Task: estimate the r2SCAN meta-GGA result for a nitrogen-on-oxygen substitution (N_O) (site 3 of 3) in Sn5O6 (P21/c, monoclinic) (8.33% N).
Answer: calculated widest gap in the density of states around EF 1.108 eV and calculated gap between the highest occupied and lowest unoccupied levels 0.000 eV